DFT results

a-SiO2 carrying 1.4 free OH nm⁻², top Si atom (originally bonded to 4 O) carrying 4 hfac (the surface has 4 H on its O atoms), surface area of 1.45 nm² per cell
functional: r2SCAN+rVV10
remark: a state may be metastable; another bridge of the slab opens too; crowded by its periodic images; one patch of a glass that a learned potential made; the site is in a strained three-membered ring; the surface is metastable, as it has a lower form
Bader partial charge on the silicon atom: 3.37 e
total ligand charge from Bader analysis: -3.38 e
Si atom outward displacement: 4.13 angstrom
number of bonds anchoring the silicon atom to the surface that remain: 0.0